rSCAN run on AsP, two-dimensional crystal, isotropic in-plane strain of +1.5% finished: CBM depth below vacuum = 3.90 eV
PET-OMAD-S (machine-learned potential) run on In₂Ga₃Sb₃N₈ (space group Pm) finished: modulus of rigidity (Hill average) = 29.46 GPa, Young's modulus (Voigt–Reuss–Hill average) = 80.51 GPa, Poisson's ratio from the Hill-averaged bulk and shear moduli = 0.366, polycrystalline P-wave velocity = 4.672 km s⁻¹, S-wave velocity of the polycrystalline material = 2.145 km s⁻¹, Debye temperature ΘD from the average sound velocity = 292.8 K
PBEsol run on CoNi2 (space group P-3m1), +4.5% shear strain between [1-100] and [0001] finished: density of states within about 0.2 eV of the Fermi energy = 1.189 states/eV per atom, mean Fermi speed = 3.066 10⁵ m/s, spin polarisation near the Fermi level = -73.66 %, maximum atom-resolved spin moment = 1.665 μ_B, ΔE vs. the undeformed cell = 6.025 meV atom⁻¹, σ_shear = 4.054 GPa
PBE run on MgZn3O4 (space group Amm2) finished: maximum distance from Zn to its first-shell neighbors = 2.049 Å
PBE run on V₂TaMoO₈ (space group Cmmm), uniaxial strain ∥ [100]: -1.5% finished: net magnetization = 0.41 μB/atom
r2SCAN run on SnSi₄C₅ (space group I4̄m2) finished: heat of formation = -0.07 eV atom⁻¹
PBEsol run on HfTa2C3 (space group I4/mmm) finished: lattice constant a = 3.177 Å, lattice constant c = 13.46 Å, mass per unit volume = 14.09 g/cm^3, avg. NN distance rNN = 2.228 Å, minimum first-shell distance around Hf = 2.247 Å, maximum distance from Hf to its first-shell neighbors = 2.272 Å
PBEsol run on Sn₂Si₂CGe₃ (space group Amm2) finished: volume per atom = 21.3 Å^3/atom
PBE+D3(BJ) run on Ga8Se7S (space group P3m1), -1.2% biaxial strain in the (0001) plane finished: reciprocal of the direction-averaged inverse hole effective mass = 0.266 m_e, ΔE vs. the undeformed cell = 2.754 meV atom⁻¹, average in-plane stress (tensile positive) = -1.433 GPa
r2SCAN run on Cu₉In₂Sn (space group P3̄m1) finished: volume per atom = 13.9 Å^3/atom
PBEsol run on Rb₂AgYCl₆ (space group Fm3̄m), in the Rb₂AgSbCl₆ lattice finished: calculated Eg^dir = 3.943 eV
MACE-MPA-0 (machine-learned potential) run on Sc2O3 (space group P-3m1) finished: min. optical phonon freq. at Γ (imag. as negative) = 178.1 cm^-1